Calculated properties

According to r2SCAN, Yb2CrH6 [Fm-3m, no. 225] has a modulus of the Yb atomic spin moment with SO coupling of 0.23 Bohr magnetons, a modulus of the Cr atomic spin moment with SO coupling of 1.04 Bohr magnetons and a spin contribution to the total magnetic moment with SOC of 1.83 μB per formula unit. According to r2SCAN+rVV10, YBiO2Br2 [P4mm] has a theoretical direct band gap of 3.21 eV and a theoretical electronic band gap Eg with SOC included of 2.48 eV.